Crystal	Case	Method	Remark	Most positive stable charge state [e]	Lowest stable charge state [e]
LiNbO3-type LiO3Ta	point defect As_O	DD-RSH-CAM	a further charge may be stable; this method missed its lab check	3	-1